Simulation summary

* ZnO (P63mc) with Mo on 2.78% of the Zn sites (1.2×10²¹ cm⁻³), periodic array of neutral dopants, at the undoped r2SCAN lattice, site symmetry 3m, no spin-orbit coupling: TASK on r²SCAN geometries (remark: not checked against measurements; dopant states pin the Fermi level, so the carrier count is an estimate) mean energy of the lowest majority-spin Mo d level in the conduction band (above the valence band edge) 3.46 eV, bottom of the lowest majority-spin Mo d level in the conduction band (above the valence band edge) 3.19 eV, top of the lowest majority-spin Mo d level in the conduction band (above the valence band edge) 3.62 eV, lowest majority-spin Mo d-level occupancy in the CB 29 %, share on Mo of the lowest majority-spin Mo d level in the conduction band 59 %